compound  case  theory  remark  result
additional N atom in a-Ta4N  mean of the supercells, without zero-point correction  RPBE on rescaled r2SCAN geometries  not checked against measurements; exchange with the host's own atoms wasn't searched, and may be easier; for H in metallic glasses such barriers are mostly above the measured ones; a learned potential made the glass  per-atom permeation barrier relative to gaseous N2 -0.17 eV; diffusion energy barrier 1.99 eV
additional O atom in a-ZrB2  one cell, migration-limiting saddle on the easiest endless route, neighbours B 1.42 Å, Zr 2.08 Å, Zr 2.09 Å, Zr 2.65 Å, zero-point energy not included  r²SCAN  not checked against measurements; a cell of the glass isn't fully settled; the settled glass's own saddles weren't calculated, which makes the barrier unsure; for H in metallic glasses such barriers are mostly above the measured ones; a learned potential made the glass  permeation activation energy EP per atom relative to O2 gas in its triplet state -1.01 eV; diffusion energy barrier 3.02 eV
additional B atom in a-WN  one cell, migration-limiting saddle on the easiest endless route, neighbours N 1.46 Å, W 2.07 Å, W 2.15 Å, W 2.39 Å, zero-point energy not included  PBEsol on rescaled r2SCAN geometries  not checked against measurements; an unconverged hop may be higher; for H in metallic glasses such barriers are mostly above the measured ones; a learned potential made the glass  apparent activation energy of permeation per atom, α-rhombohedral B reference 1.78 eV
additional Cl atom in a-W2C  in one cell, at the highest saddle of the easiest endless path, with nearby atoms W 2.28, W 2.35, W 2.35, W 2.40, C 2.41, C 2.48, W 2.88 Å away, without zero-point energy  RPBE on rescaled r2SCAN geometries  not checked against measurements; for H in metallic glasses such barriers are mostly above the measured ones; a learned potential made the glass  per-atom permeation barrier relative to gaseous Cl2 5.24 eV
additional B atom in a-WSi2  in one cell, at the highest saddle of the easiest endless path, with nearby atoms Si 1.96, Si 2.03, W 2.16, W 2.28, W 2.50 Å away, without zero-point energy  r²SCAN  not checked against measurements; for H in metallic glasses such barriers are mostly above the measured ones; a learned potential made the glass  apparent activation energy of permeation per atom, α-rhombohedral B reference 1.76 eV
an extra B atom in amorphous Ti35Si22N43  in one cell, at the highest saddle of the easiest endless path, with nearby atoms N 1.90, Si 1.96, Ti 2.03, Si 2.09, Ti 2.16, Ti 2.24 Å away, without zero-point energy  PBEsol on rescaled r2SCAN geometries  not checked against measurements; for H in metallic glasses such barriers are mostly above the measured ones; a learned potential made the glass  apparent activation energy of permeation per atom, α-rhombohedral B reference 2.13 eV
additional H atom in a-Ta75Si25  mean of the supercells, without zero-point correction  r²SCAN  this method missed its lab check on diffusion barriers; for H in metallic glasses such barriers are mostly above the measured ones; a learned potential made the glass  per-atom permeation barrier relative to gaseous H2 0.10 eV; diffusion energy barrier 0.59 eV
additional O atom in a-Cu50Ta50  in a single cell, highest saddle point of the easiest unbounded migration path, Ta neighbours at 2.00, 2.01, 2.04, 2.13 Å, ZPE-uncorrected  r²SCAN  not checked against measurements; for H in metallic glasses such barriers are mostly above the measured ones; a learned potential made the glass  permeation activation energy EP per atom relative to O2 gas in its triplet state -2.63 eV; diffusion energy barrier 1.45 eV
additional S atom in a-Ta2N  in one cell, at the highest saddle of the easiest endless path, with nearby atoms Ta 2.23, Ta 2.26, Ta 2.30, Ta 2.53, Ta 2.68 Å away, without zero-point energy  PBEsol on rescaled r2SCAN geometries  not checked against measurements; for H in metallic glasses such barriers are mostly above the measured ones; a learned potential made the glass  permeation activation energy EP per atom relative to S2 gas in its triplet state 1.07 eV